At the DD-r²SCAN level, a Cl_P center in zincblende GaP (overall spin moment 0 μB when the defect charge is +2, 1 μB when it is +1) (remark: one charge is never the lowest (negative U)) shows a total mass-weighted distortion ΔQ (+2/+1) of 0.71 amu^½ Å and a largest shift in atomic position between the relaxed +2 and +1 charge states of 0.03 Å.

At the r²SCAN level, As on O's site in wurtzite ZnO in P63mc (net spin 0 μB at charge +5 and 1 μB at charge +4, in a metastable form at charge +5) (remark: it has rearranged away from the named sites; one charge is never the lowest (negative U); the same atoms are lower as another defect; an unsure charge correction) shows a total mass-weighted distortion ΔQ (+5/+4) of 12.54 amu^½ Å and a largest shift in atomic position between the relaxed +5 and +4 charge states of 1.18 Å.

According to r²SCAN, the C_i-O_i complex in 4H-SiC in P63mc, No. 186 (overall spin moment 1 μB when the defect charge is +1, 0 μB when it is 0) has a total mass-weighted distortion ΔQ (+1/0) of 2.09 amu^½ Å and a largest shift in atomic position between the relaxed +1 and 0 charge states of 0.41 Å.

According to DD-r²SCAN, Re on Ti's site in tetragonal SrTiO3 in I4/mcm (net spin 1 μB at charge +2 and 2 μB at charge +1) (remark: depends on the cell's size; may include a distortion of the host itself) has a total mass-weighted distortion ΔQ (+2/+1) of 2.34 amu^½ Å and a largest shift in atomic position between the relaxed +2 and +1 charge states of 0.11 Å.

According to HSE06, the P_N-V_Ga complex in wurtzite GaN in P63mc, No. 186 (overall spin moment 0 μB when the defect charge is -1, 1 μB when it is -2) (remark: the same atoms are lower as another defect) has a total mass-weighted distortion ΔQ (-1/-2) of 3.99 amu^½ Å and a largest shift in atomic position between the relaxed -1 and -2 charge states of 0.51 Å.

At the HSE06 level, P on Si's site next to a vacancy of Si in α-quartz SiO2 in P3221 (net spin 2 μB at charge +1 and 1 μB at charge 0) shows a total mass-weighted distortion ΔQ (+1/0) of 8.23 amu^½ Å and a largest shift in atomic position between the relaxed +1 and 0 charge states of 1.20 Å.

At the r²SCAN level, Sr on Zr's site in monoclinic ZrO2 in P21/c (net spin 1 μB at charge -1 and 0 μB at charge -2) (remark: one charge is never the lowest (negative U)) shows a total mass-weighted distortion ΔQ (-1/-2) of 2.76 amu^½ Å and a largest shift in atomic position between the relaxed -1 and -2 charge states of 0.26 Å.

According to r²SCAN, the Pt_Si-C_i complex in diamond cubic Si (total spin moment of 0 μB in the 0 charge state and 1 μB in the -1 charge state, with a metastable structure in the -1 charge state) (remark: the same atoms are lower as another defect; the spin is unsure) has a total mass-weighted distortion ΔQ (0/-1) of 0.93 amu^½ Å and a largest shift in atomic position between the relaxed 0 and -1 charge states of 0.05 Å.